Computed values

Si, complex of nitrogen on a lattice site and the carbon interstitial ($\mathrm{N_{Si}}$–$\mathrm{C_{i}}$), charge -1, C1 symmetry by RPBE at r²SCAN's lattice => average N–Si bond length (3 bonds of the defect N, 64-site supercell, single k-point) 1.783 Å, average C–Si bond length (4 bonds of the defect C, 64-site supercell, single k-point) 1.984 Å